zinc-blende cadmium telluride (F-43m, no. 216) by PBEsol -> directionally averaged lattice thermal conductivity κL at room temperature 6.476 W/(m·K), average lattice thermal conductivity of the isotopically pure crystal at room temperature 6.637 W/(m·K) [measured: thermal conductivity = 0.0628 W/(cm K) (zincblende, approximate)]